Calculated properties

With hybrid DFT (HSE06), we obtain for a regular Si-O bond near the interface of monoclinic HfO2(001) on amorphous SiO2 (0.6 Å into the amorphous SiO2 from interface 1, total charge 0, reaction: Si-O + H2 → Si-H + H-O) (remark: one path at one site in one model; the bonds that change differ from those named; may include a change elsewhere in the stack; more than one step, with one saddle converged; not checked against measurements) a saddle-point energy relative to the neutral site and H2 at infinite separation of 2.31 eV.
With r2SCAN-D4//ωB97X-D3(BJ), we obtain for the gas-phase dissociative electron attachment e⁻ + AlH2(NEtMe2) → AlH(NEtMe2)⁻ (as loosely held pieces) + H (remark: not checked against measurements) a thermodynamic energy threshold E_thr at 0 K of 2.89 eV.
Calculations on the ionizing collision of an electron with a free BO molecule yielding B + O⁺ + 2e with r2SCAN-D4//ωB97X-D3(BJ) (remark: not checked against measurements) yield a thermodynamic energy threshold E_thr at 0 K of 22.26 eV.
With B2GP-PLYP-D3(BJ)//ωB97X-D3(BJ), we obtain for the gas-phase ion-pair formation e⁻ + tBuOH → (CH3)2COH⁺ + CH3⁻ + e⁻ (parent molecule: tert-butanol) (remark: not checked against measurements) a thermodynamic energy threshold E_thr at 0 K of 9.67 eV.
With DFT (r2SCAN), we obtain for a Zn atom (bonded to 4 O; 3.42 Å from the defect) at interstitial H (charge +1; as a hydroxyl; nearest metals Zn at 2.5 Å, Zn at 2.5 Å, In at 2.8 Å, In at 2.9 Å and In at 3.1 Å) in amorphous InZnO_x (In/Zn = 1/1) (remark: such values missed their lab check; a learned potential made the glass) a zinc-67 quadrupolar coupling C_Q of -16.1 MHz and an asymmetry parameter η of the electric field gradient tensor of 0.56.
With ωB97M-V/SMD//B3LYP-D4, we obtain for the aqueous oxidation of the Si-Si bond of SiH2-SiH2 in the ring SiH2(SiH2)3 (a cluster model of amorphous silicon) by peracetic acid (3 further explicit waters, etchant at 1 mol/L, multistep oxidation) (remark: this method missed its lab check) an overall free-energy barrier ΔG‡ (25 °C, largest climb from the reactants or any earlier minimum) of 93.6 kJ/mol, a log10 of the Eyring rate constant per bond (s⁻¹) at 25 °C and 1 M etchant of -3.6 and a log k2 (Eyring, per bond, k2 in M⁻¹ s⁻¹, 25 °C, infinite dilution) of -3.6.
With DFT (r2SCAN), we obtain for an O atom (bonded to 3 Ga; 2.86 Å from the defect) at an O vacancy holding one H (charge +1; as H on metal; the missing O was bonded to 3 Ga; nearest metals Ga at 1.7 Å, Ga at 2.0 Å, Ga at 2.7 Å, Zn at 3.2 Å and Zn at 3.2 Å) in amorphous GaZnO_x (Ga/Zn = 1/1) (remark: not checked against measurements; a learned potential made the glass; without the cell's charged background, about 0.2 eV higher per unit of positive charge; with the core hole its sign may differ) an initial-state O 1s binding energy relative to the average for oxygen in the defect-free film of 0.22 eV and a change in the atom's initial-state O 1s binding energy on introducing the defect of 0.10 eV.
With DFT (PBEsol), we obtain for wurtzite SiC, 180° domain wall, (10-10) wall plane (the zigzag inversion boundary IDB*, at -2% biaxial strain across the polar axis) (remark: not checked against measurements) a σDW of 527 mJ/m², a domain-wall migration barrier per unit area of 1038.8 mJ/m² and a change in polarization across the domain wall of 400.1 μC/cm2.